crystal & system & functional & result \\
\hline
single substitutional B impurity in the surface plane of Cu(111) & - & rev-vdW-DF2 & perpendicular height of boron measured from the outermost atoms of the clean surface -0.43 Å; distance of B from the ideal lattice position 0.60 Å; B–Cu NN distance 2.13 Å; QTAIM charge of B -0.25 e; largest shift in a host atom's position 0.25 Å \\
B in place of one Si atom 2.8 Å below the Si/Ti-terminated C54-TiSi2(131) surface & axes a < b < c & rev-vdW-DF2 & perpendicular height of boron measured from the outermost atoms of the clean surface -2.88 Å; distance of B from the ideal lattice position 0.07 Å; B–Si NN distance 2.17 Å; B–Ti NN distance 2.47 Å; QTAIM charge of B -0.97 e; largest shift in a host atom's position 0.50 Å \\